{"compound": "InBGaAl2P5", "space_group": "R3m", "method": "DFT-LDA", "remark": "doubtful: it includes the strain energy of another functional's geometry", "energy of mixing from In2GaAl2P5 and B2GaAl2P5 in the R3m structure [meV/atom]": 62.88}
{"compound": "trigonal Al5GaN6", "space_group": "#157", "system": "(10-10) slab, 4.7 Å film", "method": "DFT (PBE)", "surface energy [J/m2]": 2.3}
{"compound": "ZrSiC2", "space_group": "P63mc", "system": "Sc substituting for Zr, under +1% of biaxial strain in the (0001) plane (on the ordered crystal's own axes), 12.5% Sc", "method": "DFT (PBEsol)", "lattice constant a [Å]": 3.319, "lattice constant c [Å]": 11.17, "mean distance from the doped site to its 4 nearest neighbours [Å]": 2.167, "change in volume per atom [%]": -0.064}
{"compound": "Sn2GeSi", "space_group": "R3m", "method": "GFN1-xTB (tight binding)", "shear modulus (Hill average) [GPa]": 23.03, "Young's modulus (Hill average) [GPa]": 61.99, "elastic constant C11 [GPa]": 102.3, "elastic constant C12 [GPa]": 53.67, "elastic constant C13 [GPa]": 46.44, "elastic constant C33 [GPa]": 106.6}
{"compound": "monoclinic Ag2O4SiZn", "space_group": "#7", "system": "Ga_Si center, 1 in 4", "method": "DFT (PBEsol)", "substitution energy [eV]": 4.4}
{"compound": "HfWO4", "space_group": "Cmmm", "method": "r2SCAN meta-GGA", "lattice constant a [Å]": 6.764, "lattice constant b [Å]": 6.934, "lattice constant c [Å]": 3.049, "density [g/cm³]": 9.900, "mean distance to the nearest neighbour [Å]": 2.031, "shortest distance between two atoms [Å]": 2.004}
{"compound": "Hg2TeSe", "space_group": "P-4m2", "method": "r2SCAN meta-GGA", "energy of mixing from HgTe and HgSe in the F-43m structure [meV/atom]": 11.12}
{"compound": "cubic Cl4Li3Na", "space_group": "#221", "method": "PET-OMat-S (machine-learned potential)", "shear modulus (Hill average) [GPa]": 18.67, "Young's modulus (Hill average) [GPa]": 46.31, "energy of mixing from LiCl and NaCl in the Fm-3m structure [meV/atom]": 32.20, "Poisson's ratio (Hill average)": 0.240, "longitudinal speed of sound in a polycrystal [km/s]": 5.162, "transverse speed of sound in a polycrystal [km/s]": 3.019}
{"compound": "antifluorite Ir2P", "system": "Te_P center, 1 in 8", "method": "r2SCAN meta-GGA", "lattice constant a [Å]": 5.620, "mean distance from the doped site to its 8 nearest neighbours [Å]": 2.542, "change in volume per atom [%]": 3.436}
{"compound": "tetragonal NV2", "space_group": "#141", "system": "(110) slab, 7.0 Å film", "method": "vdW-DF2", "surface energy [J/m2]": 2.5}
{"compound": "orthorhombic Si2Zr", "space_group": "#63", "system": "(001) slab, 7.3 Å film", "method": "DFT (PBEsol)", "surface energy [J/m2]": 1.7}
{"compound": "rhombohedral S3Sb2", "space_group": "#166", "system": "2D form, 1 layer", "method": "r2SCAN meta-GGA", "computed smallest direct gap [eV]": 1.149, "lab value": "bulk S3Sb2 (Pnma): smallest direct gap = 1.72 eV (single crystal, direct, optical absorption)"}
{"compound": "theta-Al2O3", "system": "(100) slab, 17.4 Å film", "method": "HSEsol", "computed band gap [eV]": 6.0, "lab value": "bulk Al2O3 (θ, C2/m): band gap = 7.4 eV"}
{"compound": "NaScZn4N4", "space_group": "P2/m", "method": "DFT (PBEsol)", "formation energy [eV/atom]": -0.4}
{"compound": "tetragonal CoMnScV", "space_group": "#99", "system": "(110) slab, 4.1 Å film", "method": "DFT (PBEsol)", "remark": "doubtful", "density of states within about 0.2 eV of the Fermi level [states/eV per atom]": 1.044}
{"compound": "trigonal CGe4Si3", "space_group": "#156", "system": "(11-20) slab, 9.4 Å film", "method": "DFT-LDA", "remark": "doubtful: it includes the strain energy of another functional's geometry", "surface energy [J/m2]": 0.7}
{"compound": "β-ZrSi", "space_group": "Cmcm", "system": "neutral Zr vacancy, 28-atom cell", "method": "DFT (PBE)", "density of states within about 0.4 eV of the Fermi level [states/eV per atom]": 0.408}
{"compound": "In2O3", "space_group": "R3m", "system": "Pb substituting for In (5-fold site), 1 in 14", "method": "DFT (PBEsol)", "substitution energy [eV]": 2.1}
{"compound": "orthorhombic O4TiW", "space_group": "#65", "system": "(010) slab, 6.9 Å film", "method": "vdW-DF-C09", "work function [eV]": 5.1}
{"compound": "NiSi", "system": "(001) film, about 9 Å thick, with Pt for the outermost Ni", "method": "DFT (PBEsol)", "mean distance to the nearest neighbour [Å]": 2.340, "height between the outermost atoms [Å]": 7.862, "distance from a replaced site to the nearest atom of the rest of the film [Å]": 2.324}
{"compound": "cubic C", "space_group": "#227", "method": "DFT (PBEsol)", "shear modulus (Hill average) [GPa]": 529.5, "Young's modulus (Hill average) [GPa]": 1144, "elastic constant C11 [GPa]": 1076, "elastic constant C12 [GPa]": 143.5, "elastic constant C44 [GPa]": 576.6, "Poisson's ratio (Hill average)": 0.080, "lab value": "shear modulus = 530 GPa (diamond), Young's modulus = 1200 GPa (diamond, natural diamond), C11 = 1079 GPa (diamond, single crystal, 298 K), C12 = 125 GPa (diamond, single crystal, 298 K, adiabatic), C44 = 576 GPa (diamond, 300 K), Poisson's ratio = 0.07 (diamond, CVD)"}
{"compound": "SnSi6C7", "space_group": "R3m", "method": "PET-OMat-S (machine-learned potential)", "bulk modulus [GPa]": 186}
{"compound": "trigonal AlCo2Pb2", "space_group": "#164", "system": "V_Co^{0} center, 30-atom cell", "method": "DFT-LDA", "mean outward shift of the defect site's first shell of neighbours [Å]": 0.013, "largest shift of a host atom [Å]": 0.141}
{"compound": "BeCdZnSe3", "space_group": "P3m1", "system": "(11-20) surface, 4.0 Å film", "method": "DFT (PBEsol)", "electron affinity [eV]": 3.5}